First-principles data

With B2GP-PLYP-D3(BJ)//ωB97X-D3(BJ), we obtain for the gas-phase electron-impact dissociative ionization e + IrBr(CO)3 → Ir(CO)3⁺ + Br + 2e (remark: not checked against measurements) a thermochemical threshold E_th(0 K) of 11.29 eV.
Calculations on the reaction O-H* + HfCp(NMe2)3 → O-Hf(C5H5)(NMe2)2* + HNMe2 (HfCp(NMe2)3 = (cyclopentadienyl)tris(dimethylamido)hafnium) at a full inhibitor layer of butylamine (bound by BuNH2 + OH* → C4H10N* + H2O; 4.2 per nm²), less one molecule per cell, on amorphous HfO2 with 6.7 OH/nm² (in-plane cell area 1.19 nm², pressure of the gas 10 Pa) with transition-state theory on optB88-vdW//r2SCAN+rVV10 (remark: not checked against measurements; a surface atom is drawn up, over an unknown barrier; from a constrained structure, not a true saddle; one patch of a glass that a learned potential made; the top may be a constrained point on the way into the layer; with estimated vibrations) yield a log10 of the first-order rate constant for reaction of the adsorbed species, in s⁻¹, at 250 °C of -4.2.
Calculations on the gas-phase reaction IrO2 → Ir + O2 with transition-state theory on PBE0-D3(BJ) with Lindemann falloff (remark: the same calculation in ωB97M-V missed its lab check on main-group rates) yield a base-10 logarithm of the reaction rate constant in s⁻¹ at 300 °C in N2 at 100 Pa of -30.5.
With r2SCAN+rVV10, we obtain for the reaction [C2H3O2]* + MoCl5 → Cl* + [C2H3O2]MoCl4* at a full inhibitor layer of acetic acid (bound by AcOH → C2H3O2* + ½ H2; 7.2 per nm²) on clean Pt(111) (in-plane cell area 1.67 nm²) (remark: not checked against measurements; a product has no bond to the surface, and might desorb) a reaction energy from the separated reactants to the adsorbed products of -1.16 eV.